DFT results

Cr(110) on top of Sr-terminated SrHfO3(010) by r2SCAN+rVV10 => interfacial distance 2.40 angstrom
Mo(110) on top of rutile-structured TiO2(101) by r2SCAN+rVV10 => interfacial distance 1.46 angstrom